Computed values

Experimentally, TiN (Fm-3m) has a = 4.23 Å and a density of 5.43 g/cm³ (face-centred cubic). With DFT (PBEsol), we obtain for titanium mononitride a length of lattice vector a of 4.205 Å, a calculated density of 5.529 g/cm3, a mean NN distance of 2.102 Å and a mean separation ⟨d⟩ between nitrogen and its 6 closest neighbors of 2.102 Å. Calculations on CdZn2S2Se [I-4m2] with HSE06@PBE yield a computed lowest direct bandgap of 2.373 eV. In the lab, TiAl3 (I4/mmm) shows a bulk modulus of 105.6 GPa (tI8, polycrystal, average of single-crystal constants). Calculations on D022 titanium trialuminide with DFT (PBEsol) yield a bulk modulus of 112 GPa. Experimentally, Nb0.5Ta0.5 (alloy, Im-3m) has a resistivity of 16.66 μΩ cm (300 K, drawn wire). With r2SCAN meta-GGA, we obtain for TaNb [Pm-3m] an electron-phonon resistivity at 300 K of 16 μΩ-cm.